First-principles data

gas-phase reaction Ga(OAc)3 → Ga(OAc)2 + OAc | CCSD(T)//PBE0-D3(BJ) (remark: not checked against measurements; the program warned about an electronic state) | BDE at 298 K 461.8 kJ/mol
gas-phase reaction Cu(EtCp) → Cu + EtCp | CCSD(T)//PBE0-D3(BJ) (remark: not checked against measurements; the program warned about an electronic state) | BDE at 298 K 250.7 kJ/mol